Simulation summary

methylated a-SiO2 representing SiOCH, with surface densities of 2.8 nm⁻² for Si-CH3 and 1.4 nm⁻² for OH, reaction O-[C3H9Si]* + MoO2Cl2 → O-MoOCl2(O[C3H9Si])* at a full inhibitor layer of (dimethylamino)trimethylsilane (bound by SiMe3(NMe2) + H* → SiC3H9* + C2H7N; 0.7 per nm²), A = 1.45 nm² per cell | r²SCAN+rVV10 (remark: one patch of a glass that a learned potential made; the slab may have a lower form) | Bader charge of the reacting Si atom at the transition state: 3.01 e | Bader charge of the reacting Mo atom at the transition state: 2.53 e
Si(100)-(2×1):H with one H on each dimer atom, etch step (*Si)2(*SiH)SiH + HF(g) + NH3(g) → (*Si)2(*SiH)SiF + H2(g) + NH3(g) (HF replacing H, with NH3 as the proton's relay), surface area of 1.18 nm² per cell | rev-vdW-DF2//r²SCAN+rVV10 (remark: r2SCAN+rVV10 missed its lab check on barriers; a barrierless path may exist; a higher saddle may lie on the way; the saddle covers only a later part of the step) | activation barrier (from the adsorbed state): 0.52 eV | transition-state energy (relative to the separated reactants): -0.35 eV
S_i at the asymmetric 70° GB (10 -6 -4 1)/(8 -6 -2 -9), hcp Ru, ML-potential energy ranking 3 of 76 (1 = lowest energy), solute loading 0.99 atoms per nm² | r²SCAN | shortest S-Ru distance: 2.23 Å | Bader charge of the S solute: -0.62 e | Voronoi volume of the S solute: 11.9 Å³
a-InGaZnO4, Zn atom (bonded to 4 O; 2.67 Å from the defect) at interstitial H (charge +1; as a hydroxyl; nearest metals Zn at 2.3 Å, Zn at 2.6 Å, Zn at 2.6 Å, Zn at 2.7 Å and Ga at 2.8 Å) | HSE06 on r²SCAN geometries (remark: such values missed their lab check; a learned potential made the glass) | quadrupole coupling C_Q of ⁶⁷Zn: 29.5 MHz
bare Rh(111), surface Rh atom (bonded to 9 Rh, and to Cl of the adsorbate; level with the adsorbate-free surface's top heavy atom; one of 6 alike) beside reacted SOCl2 (split into OS (on Rh) and 2 × Cl (on Rh)), coverage 1.01 per nm² | r²SCAN on r²SCAN+rVV10 geometries (remark: other products may be lower) | Bader charge of Rh (ground state): 0.09 e | Bader charge of Rh (with the core hole, counting its charge): -0.04 e | range of the initial-state Rh 3d5/2 shifts over the like atoms (highest less lowest): 0.11 eV
HfO2 (Pca2₁), (011) film, ε_xx = ε_yy = -1% | r²SCAN (remark: not checked against measurements) | calculated band gap: 4.99 eV
4H-SiC (P63mc), B migration by the vacancy mechanism, path: the lowest for long-range travel within one plane, on Si's site, paired with a vacancy of Si, charge 0 | HSE (remark: a rival form or path lies close; not checked against measurements) | migration volume (positive if pressure raises the barrier): 14.4 Å³
SiH2I2 adsorbed on hydroxylated anatase TiO2(001), with 4.7 terminal OH per nm², coverage 0.78 per nm², intact | r²SCAN+rVV10 (remark: the real surface's reconstruction is left out; at best metastable, as a reacted form is lower in r2SCAN+rVV10) | deformation energy of the surface: 0.01 eV | deformation energy of the adsorbate: 0.00 eV | interaction energy of the deformed adsorbate and surface: -0.58 eV | nonlocal dispersion term of the adsorption energy: -0.34 eV | zero-point energy change on adsorption: 0.01 eV | highest harmonic wavenumber of the adsorbate: 2267 cm-1
N/Mo(100) with 5.1 N atoms nm⁻² adsorbed on the originally clean surface, surface area of 0.79 nm² per cell | r²SCAN+rVV10 (remark: from a provisional projection; r2SCAN+rVV10's magnetism here may be an artefact) | mean ICOHP of the intact back bonds to Mo before the modification (surface Mo bonded to 2 N of the added atoms): -2.18 eV | mean ICOHP of the intact back bonds to Mo after the modification (surface Mo bonded to 2 N of the added atoms): -1.53 eV
non-crystalline Si3N4 with 4.3 surface NH2 and 4.3 surface NH per square nanometer, reaction N-[C2H6ClSi]* + Hf(NMe2)4 → N-Hf(NMe2)3* + [C2H6ClSi]NMe2 (Hf(NMe2)4 = tetrakis(dimethylamido)hafnium) at a full inhibitor layer of dichlorodimethylsilane (bound by SiMe2Cl2 + H* → SiC2H6Cl* + HCl; 2.6 per nm²), less one molecule per cell,, 10 Pa gas pressure, 1.16 nm² cell | transition-state theory on HSE06-D3(BJ)//r²SCAN+rVV10 (remark: not checked against measurements; a higher saddle may lie on the way; an unconfirmed saddle; its edge-sharing tetrahedra may be unusually reactive; one patch of a glass that a learned potential made; the slab has a lower form; with estimated vibrations) | log10 of the net rate per site in s⁻¹, ignoring competing reactions (150 °C): -32.6 | log10 of the net rate per site in s⁻¹, ignoring competing reactions (250 °C): -27.6 | log10 of the net rate per site in s⁻¹, ignoring competing reactions (350 °C): -24.1
the gas-phase dissociation ClCN → CCl + N, parent molecule: cyanogen chloride | B2GP-PLYP-D3(BJ)//ωB97X-D3(BJ) (remark: not checked against measurements) | bond dissociation energy at 0 K: 7.91 eV
single Mo adatom on 3% biaxially tensile-strained Cu(110) | transition-state theory on PBEsol with r²SCAN+rVV10's prefactor (remark: not checked against measurements; the adatom is metastable, as it's lower once it enters or rearranges the surface) | rate per path of hopping in the second easiest direction (25 °C): 1.2e-14 s⁻¹ | rate per path of hopping in the second easiest direction (100 °C): 2.4e-09 s⁻¹ | rate per path of hopping in the second easiest direction (250 °C): 0.0026 s⁻¹ | rate per path of hopping in the second easiest direction (400 °C): 5.8 s⁻¹
amorphous In-Ga-Zn oxide (In:Ga:Zn = 1:2:1), In atom (bonded to 5 O and 1 H; to 6 O without the defect; 2.17 Å from the defect) at interstitial H (charge -1; as H on metal; nearest metals Zn at 1.6 Å, In at 2.2 Å, Ga at 2.2 Å, Ga at 3.3 Å and Zn at 3.6 Å) | r²SCAN (remark: not checked against measurements; a learned potential made the glass; usually not the lowest form at this charge; includes a lasting rearrangement of the glass; without the cell's charged background, about 0.2 eV higher per unit of positive charge; with the core hole its sign may differ) | initial-state In 1s binding-energy shift (relative to its element's mean in the defect-free film): 0.01 eV | initial-state In 1s binding-energy shift (relative to the same atom without the defect): 0.16 eV